Computed values

| Compound | Space group | System | Functional | Remark | Result |
|---|---|---|---|---|---|
| tetragonal germania | - | N_{O}-N_{O} complex, charge -1, spin 1/2, about C1 symmetry, nucleus: N with 3 Ge at 1.82 to 1.83 Å, part of the defect, 2.7 Å from the atom with the most spin | HSE06 | - | principal component of A(¹⁴N) with the smallest absolute value 3.94 MHz; ¹⁴N principal hyperfine coupling constant (middle by magnitude) 4.12 MHz; largest-magnitude principal value of the ¹⁴N hyperfine tensor 18.3 MHz; core-polarization contribution to the ¹⁴N isotropic hyperfine coupling constant -4.53 MHz |
| zinc-blende InP | F-43m | Sn on In's site next to a vacancy of P, charge 0 | r2SCAN | the vacancy's electrons may be shared out unevenly | 2-atom average of the In net atomic charge (Bader) at 4.3 Å from the defect center 0.82 e; 2-atom average of the In net atomic charge (Bader) at 4.4 Å from the defect center 0.82 e; Bader atomic charge at a single P site (distance to defect centre: 5.1 Å) -0.81 e; Bader atomic charge at a single P site (distance to defect centre: 5.2 Å) -0.82 e; Bader atomic charge at a single In site (distance to defect centre: 5.3 Å) 0.81 e |
| monoclinic hafnia | P2_1/c, #14 | La_{Hf}-Y_{Hf} complex, charge -1, spin 1/2, about C1 symmetry, nucleus: O with 1 Hf at 2.06 Å, 1 O at 2.13 Å, 1 Y at 2.17 Å and 1 La at 2.30 Å, with the most spin | r2SCAN on HSE06 geometries | this charge is never the stable one | ¹⁷O quadrupole coupling constant -8.68 MHz; N↑ − N↓ in the atom's Voronoi cell 0.504 electrons |
| monoclinic P21/c Hf0.5Zr0.5O2 with 6.25% cation-site Er doping and 1.56% of O sites vacant for charge compensation | - | εxx = εyy = 0% referred to the polar phase's (001) plane, this phase's own lowest-energy orientation, one SQS realization, Hf15Zr15Er2O63 | r2SCAN+rVV10 | - | mean atomic charge of Er from Bader analysis 2.21 e; mean atomic charge of Hf from Bader analysis 2.71 e |
| alpha-Al2O3 | R-3c | Zn on Al's site next to interstitial H, charge -1, spin 1/2, about C3 symmetry, nucleus: O with 3 Al at 1.81 to 1.91 Å and 1 Zn at 1.99 Å, 2.11 Å from the atom with the most spin, mean of 3 alike | PBEsol on HSE06 geometries | this charge is never the stable one | ¹⁷O Fermi contact term -40.3 MHz; ¹⁷O anisotropic HFCC A_aniso (A∥ = A_iso + 2A_aniso) -10.7 MHz; ¹⁷O quadrupole coupling constant 1.92 MHz; N↑ − N↓ in the atom's Voronoi cell 0.061 electrons |
| monoclinic zirconium dioxide | P2_1/c, #14 | Cl_{O}-Vac_{O} complex, charge 0, spin 1/2, on the O site with 3 Zr at a mean 2.09 Å and the O site with 3 Zr at a mean 2.09 Å, about C1 symmetry, nucleus: Zr with 6 O at 2.03 to 2.32 Å and 1 Cl at 2.47 Å, 4.59 Å from the atom with the most spin | DD-PBE0 on HSE06 geometries | hardly checked against measurements for such a metal; the orbital term is left out, and may be large; the isotropic part lacks core polarization | ⁹¹Zr anisotropic hyperfine coupling constant b (A∥ = a + 2b) -0.69 MHz |
| F/Si(100)-(2×1) with F-Si-Si-F dimers | - | etch step (*Si)2(*SiF)SiF + H2O(g) → (*Si)2SiF(OH) + *SiHF (H2O breaking the Si-Si dimer bond), 1.18 nm² surface cell | r2SCAN+rVV10 | this method missed its lab check on barriers | barrier height ΔE‡ above the adsorbed pre-reaction complex 1.22 eV |
| amorphous In-Ga-Zn oxide (In:Ga:Zn = 2:1:2) | - | Zn atom (bonded to 5 O; to 4 O without the defect; 3.03 Å from the defect) at an O vacancy with one H 3.5 Å away (charge -1; as H on metal; the missing O was bonded to 2 In and 1 Zn; the metals nearest to the vacant site are In at 1.6 Å, Zn at 1.7 Å, Zn at 1.8 Å, In at 3.6 Å and Zn at 4.0 Å) | r2SCAN | not checked against measurements; a learned potential made the glass; metals trap two of the electrons, and in HSE06 such forms are almost never as stable as charge +1; without the cell's charged background, about 0.2 eV higher per unit of positive charge; with the core hole its sign may differ | Zn 1s BE shift (initial state only) vs. mean Zn BE of the defect-free film -0.05 eV; initial-state zinc 1s core-electron binding energy minus that of the same atom without the defect -0.31 eV |
| cubic Y2O3 | Ia-3 | Zn on Y's site, on the Y site with 6 O neighbours at a mean 2.28 Å, net spin 1 μB at charge 0 and 0 μB at charge -1 | DD-r2SCAN | the same atoms are lower as another defect; the host also self-traps holes; such barriers missed their lab check, and real ones can be far lower | Marcus hole-capture barrier, q = -1 0.06 eV |
| single zirconium atom substituted into the platinum lattice 4.6 Å beneath the (111) face | - | - | rev-vdW-DF2 | - | perpendicular height of zirconium measured from the outermost atoms of the clean surface -4.52 Å; distance of Zr from the ideal lattice position 0.05 Å; nearest Zr–Pt separation 2.77 Å; Bader charge of the zirconium atom 1.79 e; maximum relaxation distance of any host atom 0.08 Å |
| OH/H-terminated Si0.5Ge0.5(100) (OH on Si and H on Ge in each dimer, alternating sides of the row) | - | etch step (*GeH)(*Si)2Si(OH) + HF(g) + HF(g) → (*Si)2SiF(OH) + *GeH2 + HF(g) (HF breaking the Si-Ge dimer bond, with a second HF as the proton's relay), initial d(Si–O) = 1.66 Å, d(Si–Si) = 2.35 and 2.36 Å, d(Si–Ge) = 2.47 Å at the reacting Si, 2.47 Å bond cleaved, 1.22 nm² supercell | rev-vdW-DF2//r2SCAN+rVV10 | not checked against measurements; one random arrangement of the alloy | coadsorption energy E_coads of both reactant molecules (negative = bound) -1.38 eV; ΔE (separated reactants → separated products) -1.33 eV; reaction energy E_rxn (separated reactants to separated products, best of the sites sampled) -1.39 eV; reaction energy from separated reactants to adsorbed products -1.74 eV; E_des of the gaseous product 0.41 eV |
| gaseous WOCl4(C2H4) | - | name: tetrachloro(ethylene)oxotungsten | binary-encounter-Bethe (BEB) theory on G0W0 levels//ωB97X-D3(BJ) | not checked against measurements | total electron-impact ionization cross section Q_ion(100 eV) 24.1 Å²; total electron-impact ionization cross section Q_ion(200 eV) 19.0 Å²; total electron-impact ionization cross section Q_ion(500 eV) 11.0 Å²; total electron-impact ionization cross section Q_ion(1000 eV) 6.67 Å² |
| monoclinic P21/c Hf0.75Zr0.25O2 with 6.25% cation-site Mg doping and 3.12% of O sites vacant for charge compensation | - | relaxed lattice parameters and positions (zero stress), one Hf23Zr7Mg2O62 SQS, no configurational averaging | r2SCAN+rVV10 | not checked against measurements | min(apc, bpc, cpc) 5.114 Å; intermediate pseudocubic lattice parameter 5.152 Å; longest pseudocubic lattice constant 5.283 Å |
| reaction SiH3CH3* → CH3* + SiH3* on Si-terminated NiSi2(111) precovered with 5.2 CH3 per nm² | - | surface cell area 1.15 nm² | rev-vdW-DF2 | not checked against measurements | reaction energy with each species adsorbed separately -0.38 eV |
| B diffusion along the coincidence interface of Ru(0001) with β-Si3N4(0001) | - | matched at 25:3 surface cells, rotated by 30°, Si3N4 strained by 2.6% and 2.6% | RPBE | the same calculation in r2SCAN missed its lab check; an idealized interface | diffusion activation energy along [2-1-10], including any defect formation 1.82 eV; diffusion activation energy along [01-10], including any defect formation 1.82 eV; activation energy in the easiest direction minus the bulk value 0.15 eV; Qgb − Qv + E_seg (minimum over directions, E_seg < 0 for segregation) -1.53 eV |
| nitrogen on the oxygen site near the interface of a-Al2O3 on a-In3GaZn2O8 | - | a-In3GaZn2O8 side, 6.9 Å from interface 1, local coordination 1 Ga + 1 In + 2 Zn | HSE06 | one site in one model; a metastable level; the glass itself may hold the carrier; includes a wider rearrangement of the stack; not converged with the cell's size; this method missed its lab check; includes rebonding | vertical charge transition level above the VBM of amorphous In3GaZn2O8 (charge +2 → +3) 0.30 eV; E_rel (q: +2 → +3, after the vertical transition) 1.55 eV; configuration coordinate displacement ΔQ for the +3/+2 transition 9.7 amu^½ Å |
| amorphous Ga-Zn oxide (Ga:Zn = 5:1) | - | Ga atom (bonded to 4 O; 3.98 Å from the defect) at interstitial H (charge -1; as a hydroxyl; nearest metals Zn at 2.3 Å, Ga at 2.3 Å, Ga at 2.4 Å, Ga at 2.7 Å and Ga at 3.0 Å) | HSE06 on r2SCAN geometries | such values missed their lab check; a learned potential made the glass; metals trap two of the electrons; includes a lasting rearrangement of the glass | C_Q(⁷¹Ga) -19.7 MHz |
| SrF2(111) surface | - | reaction SrI* + F* + HI(g) → SrI2* + HF(g) at a top Sr atom (originally bonded to 7 F), 1.29 nm² surface cell | ωB97M-V//r2SCAN+rVV10 | not checked against measurements; a state may be metastable | ΔE of ligand uptake -0.09 eV |
| copper (Cu) | Fm-3m, #225 | substitutional Zn-Cl pair (both on Cu sites), supercell size: 108 sites | r2SCAN | this method missed its lab check on indium's pairs in Cu and Ag | binding energy of the lowest-energy configuration found (positive = attractive) 0.007 eV |
| rhombohedral bismuth(III) selenide | - | point defect Rh_{Bi}, under the most favourable growth conditions for the dopant, Δμ_Rh = -0.63 eV and Δμ_Bi = -0.39 eV relative to the elemental phases | r2SCAN+rVV10 with HSE06 band edges | not checked against measurements | formation energy E_f of the defect with charge +2 for a Fermi level at the top of the valence band 1.44 eV; formation energy E_f of the defect with charge 0 for a Fermi level at the top of the valence band 0.99 eV; midgap formation energy 0.99 eV |
| α-quartz silica | P3_221, #154 | C_{O}-K_{i} complex, charge +1, spin 1, about C1 symmetry, nucleus: Si with 3 O at 1.59 to 1.63 Å and 1 C at 1.82 Å, 1.82 Å from the atom with the most spin | r2SCAN on HSE06 geometries | the isotropic part lacks core polarization | isotropic ²⁹Si hyperfine parameter A_iso 36.4 MHz; anisotropic part b of the silicon-29 hyperfine interaction (where A∥ = a + 2b) 1.75 MHz |
| Mo on the Al site at the coincidence interface between Al3Sc(111) and N-terminated TaN(0001) in the WC structure | - | solute coverage 1 atom per 0.87 nm², 1:4 coincidence cell, 0° rotation, TaN strained -1.6% and -1.6% | r2SCAN | not checked against measurements; an idealized interface, with no sites tried inside the TaN; a lower, rearranged form isn't counted | ΔE_seg for the lowest-energy segregation site, bulk Al3Sc substitutional reference (negative = attractive) -0.22 eV |
| gaseous TiPh(OMe)3 | - | name: trimethoxo(phenyl)titanium | ωB97M-V//ωB97X-D3(BJ) | not checked against measurements | VIE 8.52 eV; adiabatic ionization potential 7.94 eV; adiabatic electron affinity 0.79 eV; VDE (anion) 1.48 eV |
| reaction Ni(iPr-dad)2* → Ni(iPr-dad)* + iPr-dad* on Ni/Si-terminated NiSi(111) precovered with 2.6 H per nm² | - | 1.54 nm² cell, iPr-dad: 1,4-diisopropyl-1,4-diazabutadiene | r2SCAN+rVV10//rev-vdW-DF2 | the same calculation in rev-vdW-DF2 missed its lab check on clean surfaces' barriers; the layer rearranges into a higher form than its reference, and a lower one may exist; any barrier to entering the layer is left out; DFT didn't follow the whole path; the saddle is mainly another motion than the bond's breaking | transition-state energy relative to the gas-phase reactant -0.60 eV |